{"compound": "amorphous TiO2 surface bearing 4.1 OH groups per nm²", "system": "reaction O-H* + MoCl5 → O-MoCl4* + HCl at a full inhibitor layer of aniline (bound by aniline + OH* → C6H6N* + H2O; 2.7 per nm²), 1.46 nm² of surface per supercell", "method": "HSE06-D3(BJ)//r2SCAN+rVV10", "remark": "not checked against measurements; from a constrained structure, not a true saddle; one patch of a glass that a learned potential made; the products lie above the transition state", "transition-state energy (relative to the separated reactants) [eV]": -0.83, "shift of the transition-state energy by the inhibitor (inhibited less uninhibited surface, each at its best site) [eV]": 0.29}
{"compound": "amorphous SiO2 surface bearing 4.1 OH groups per nm²", "system": "reaction O-H* + MoO2Cl2 → O-MoO2Cl* + HCl at a full inhibitor layer of ethanol (bound by EtOH + OH* → C2H5O* + H2O; 3.4 per nm²), less one molecule per cell,, 1.45 nm² of surface per supercell", "method": "r2SCAN+rVV10", "remark": "not checked against measurements; one patch of a glass that a learned potential made; the slab has a lower form", "transition-state energy (relative to the separated reactants) [eV]": -0.04, "activation barrier (from the adsorbed state) [eV]": 0.68, "reaction energy (from the separated reactants to the adsorbed products) [eV]": -0.50, "reaction energy (from the separated reactants to the separated products) [eV]": -0.08}
{"compound": "bare TiN(100)", "system": "reaction MoCp2H2 → MoH2(C5H5)* + C5H5* (MoCp2H2 = bis(cyclopentadienyl)dihydridomolybdenum) at a full inhibitor layer of aniline (bound by aniline → C6H6N* + ½ H2; 4.5 per nm²), 1.78 nm² cell", "method": "r2SCAN+rVV10", "remark": "not checked against measurements; from a constrained structure, not a true saddle; the inhibitors move aside, over an unknown barrier", "transition-state energy (relative to the separated reactants) [eV]": 3.99, "shift of the transition-state energy by the inhibitor (inhibited less uninhibited surface, each at its best site) [eV]": 6.06}
{"compound": "amorphous HfO2 surface bearing 6.7 OH groups per nm²", "system": "reaction O-H* + Hf(NMe2)4 → O-Hf(NMe2)3* + HNMe2 (Hf(NMe2)4 = tetrakis(dimethylamido)hafnium) at a full inhibitor layer of 1,2,4-triazole (bound by triazole + OH* → C2H2N3* + H2O; 4.2 per nm²), 1.19 nm² of surface per supercell", "method": "optB88-vdW//r2SCAN+rVV10", "remark": "not checked against measurements; one patch of a glass that a learned potential made", "transition-state energy (relative to the separated reactants) [eV]": -0.16, "activation barrier (from the adsorbed state) [eV]": 1.34, "shift of the transition-state energy by the inhibitor (inhibited less uninhibited surface, each at its best site) [eV]": 1.86}
{"compound": "amorphous Al2O3 surface bearing 7.2 OH groups per nm²", "system": "reaction O-H* + RuCpEt(CO)2 → O-RuEt(CO)2* + CpH (RuCpEt(CO)2 = dicarbonyl(cyclopentadienyl)(ethyl)ruthenium), 1.11 nm² of surface per supercell", "method": "rev-vdW-DF2//r2SCAN+rVV10", "remark": "r2SCAN+rVV10 missed its lab check on barriers; a higher saddle may lie on the way; one patch of a glass that a learned potential made; the slab has a lower form", "transition-state energy (relative to the separated reactants) [eV]": 0.51}
{"compound": "amorphous phase of Al2SiO5", "system": "reaction Si-O + H2O → Si-OH + H-O of one molecule with one Si-O bond, lowest value found among bonds of this type", "method": "r2SCAN on r2SCAN+rVV10 geometries", "remark": "barely checked against measurements; a learned potential made the glass; probably about 0.2 eV too low, to judge by coupled cluster on molecules; the search is unsure in glasses with a metal; the attacked bond doesn't fully break", "transition-state energy (relative to the free gas and the empty glass) [eV]": -0.21}
{"compound": "bare (0001) face of ruthenium", "system": "reaction Ru(EtCp)2 → C14H17Ru* + H* (by C-H scission; Ru(EtCp)2 = bis(ethylcyclopentadienyl)ruthenium) at a full inhibitor layer of ethanol (bound by EtOH → C2H5O* + ½ H2; 5.7 per nm²), less one molecule per cell,, 1.57 nm² of surface per supercell", "method": "r2SCAN+rVV10", "remark": "not checked against measurements; an unconfirmed saddle; the inhibitors move aside, over an unknown barrier", "transition-state energy (relative to the separated reactants) [eV]": 0.15, "activation barrier (from the adsorbed state) [eV]": 0.86, "shift of the transition-state energy by the inhibitor (inhibited less uninhibited surface, each at its best site) [eV]": 2.44}
{"compound": "bare (110) face of tungsten", "system": "reaction Hf(NMe2)4 → Hf(NMe2)3* + NMe2* (Hf(NMe2)4 = tetrakis(dimethylamido)hafnium) at a full inhibitor layer of butanethiol (bound by BuSH → C4H9* + S* + ½ H2; 2.7 per nm²), 1.48 nm² of surface per supercell", "method": "r2SCAN+rVV10", "remark": "not checked against measurements; the inhibitors move aside, over an unknown barrier", "transition-state energy (relative to the separated reactants) [eV]": 0.86, "activation barrier (from the adsorbed state) [eV]": 1.76, "shift of the transition-state energy by the inhibitor (inhibited less uninhibited surface, each at its best site) [eV]": 4.44, "reaction energy (from the separated reactants to the adsorbed products) [eV]": -0.58}
{"compound": "amorphous InGaZnO4 with 6.9 OH per nm²", "system": "reaction O-H* + HfCl4 → O-HfCl3* + HCl, 1.16 nm² cell", "method": "HSE06-D3(BJ)//r2SCAN+rVV10", "remark": "r2SCAN+rVV10 missed its lab check on barriers; one patch of a glass that a learned potential made; the slab has a lower form", "transition-state energy (relative to the separated reactants) [eV]": -1.89}
{"compound": "adsorbate-free Si(001)-(2×1)", "system": "reaction BH3(g) → BH2* + H* (dissociative adsorption; BH2 goes to the Sb atom and H to the Si atom) at the two atoms of one dimer (bare Si and bare Sb), slab model with a 2.36 nm² lateral cell", "method": "r2SCAN+rVV10", "remark": "this method missed its lab check on barriers; a higher saddle may lie on the way", "transition-state energy (relative to the separated reactants) [eV]": -0.62}
{"compound": "amorphous Si3N4 with 4.3 NH2 and 4.3 NH per nm²", "system": "reaction N-H* + MoCl5 → N-MoCl4* + HCl at a full inhibitor layer of butanoic acid (bound by nPrCOOH + NH2* → C4H7O2* + NH3; 4.3 per nm²), 1.16 nm² cell", "method": "rev-vdW-DF2//r2SCAN+rVV10", "remark": "not checked against measurements; from a constrained structure, not a true saddle; its edge-sharing tetrahedra may be unusually reactive; one patch of a glass that a learned potential made; the slab has a lower form", "transition-state energy (relative to the separated reactants) [eV]": 1.31, "shift of the transition-state energy by the inhibitor (inhibited less uninhibited surface, each at its best site) [eV]": 2.15}
{"compound": "amorphous phase of CaMgSi2O6", "system": "reaction Ca-O + H2O → Ca-OH + H-O of one molecule with one Ca-O bond, at one 2.45 Å bond picked for a low transition state and for a low product, with the attacked Ca bonded to 5 O, and the leaving O to 1 Si, 1 Mg and 1 Ca at angles of 98° and 137° to the bond", "method": "PBE0-D3(BJ) on r2SCAN+rVV10 geometries", "remark": "barely checked against measurements; a learned potential made the glass; other bonds change too; probably about 0.2 eV too low, to judge by coupled cluster on molecules; the search is unsure in glasses with a metal", "transition-state energy (relative to the free gas and the empty glass) [eV]": -0.47, "activation barrier (from the molecule's lowest state beside the bond) [eV]": 0.31}
{"compound": "amorphous RuO2 film on Ru(0001) bearing 3.8 OH/nm² (model of the native oxide on Ru)", "system": "reaction Ru(tmm)(CO)3 → Ru(tmm)(CO)2* + CO (Ru(tmm)(CO)3 = tricarbonyl(trimethylenemethane)ruthenium) at a full inhibitor layer of bis(dimethylamino)dimethylsilane (bound by SiMe2(NMe2)2 + H* → SiC4H12N* + C2H7N; 1.9 per nm²), less one molecule per cell,, 1.57 nm² of surface per supercell", "method": "optB88-vdW//r2SCAN+rVV10", "remark": "not checked against measurements; an unconfirmed saddle; its electronic state is in doubt; one patch of a glass that a learned potential made", "transition-state energy (relative to the separated reactants) [eV]": 0.55, "activation barrier (from the adsorbed state) [eV]": 1.54, "shift of the transition-state energy by the inhibitor (inhibited less uninhibited surface, each at its best site) [eV]": 0.25}
{"compound": "bare (111) face of copper", "system": "reaction MoCl5 → MoCl4* + Cl* at a full inhibitor layer of butylphosphonic acid (bound by BuPO3H2 → PC4H10O3* + ½ H2; 5.4 per nm²), 1.48 nm² of surface per supercell", "method": "rev-vdW-DF2//r2SCAN+rVV10", "remark": "not checked against measurements; a higher saddle may lie on the way; a lower path may exist; from a constrained structure, not a true saddle; the inhibitors move aside, over an unknown barrier; the top may be a constrained point on the way into the layer", "transition-state energy (relative to the separated reactants) [eV]": 2.62, "shift of the transition-state energy by the inhibitor (inhibited less uninhibited surface, each at its best site) [eV]": 5.01}
{"compound": "amorphous SiOCN with 11% H (modelled as Si40O40N18C10H14)", "system": "reaction Si-N + HF → Si-F + H-N of one molecule with one Si-N bond, at one 1.75 Å bond picked for a low product, with the attacked Si bonded to 2 O and 2 N, and the leaving N to 3 Si at angles of 125° and 126° to the bond", "method": "r2SCAN on r2SCAN+rVV10 geometries", "remark": "barely checked against measurements; the glass is a bond-switching model; probably about 0.2 eV too low, to judge by coupled cluster on molecules", "transition-state energy (relative to the free gas and the empty glass) [eV]": 0.58, "activation barrier (from the molecule's lowest state beside the bond) [eV]": 0.92}
{"compound": "amorphous SiOₓ with x = 1.75 (modelled as Si40O70)", "system": "reaction Si-O + NH3 → Si-NH2 + H-O of one molecule with one Si-O bond, lowest found in a search over such bonds", "method": "r2SCAN on r2SCAN+rVV10 geometries", "remark": "barely checked against measurements; the glass is a bond-switching model; probably about 0.2 eV too low, to judge by coupled cluster on molecules", "transition-state energy (relative to the free gas and the empty glass) [eV]": 0.61}